According to r2SCAN, Sc3AlB in Pm-3m (at 6 GPa) has a cell parameter a of 4.552 angstrom, a theoretical density of 3.039 g cm⁻³, an avg. NN distance r_NN of 2.465 angstrom and a mean Al-site bond distance (CN = 12) of 3.219 angstrom. At the PBEsol level, alpha-titanium monoxide (+1% biaxial strain in the (001) plane) shows a calculated bandgap energy of 0.0 eV. According to vdW-DF-cx, V₃Ag₂S₆Te in #189 has a formation enthalpy of -0.9 eV atom⁻¹. At the PBEsol level, Zr₂SnCGe₂ in #119 shows an atomic volume of 23 Å³ per atom.